Computed values

Calculations on KNaLiVSe4 in I-4 with WC (remark: doubtful: the cell and its end members may not have kept one structure) yield a mixing energy relative to KNa2VSe4 and KLi2VSe4 in the I-42m structure of -5.934 meV per atom.